DFT results

NaAu3Se2 [C2/m] by HSE06 -> calculated E_gap 2.5 eV
Li11Mg2N5 [R3m] by HSE06 -> calculated E_gap 2.7 eV
Rb3Au3Sb2 [R-3m] by PBE -> calculated E_gap 1.2 eV
Lu2MgTiO6 [P2_1/c] by r²SCANh -> calculated E_gap 4.7 eV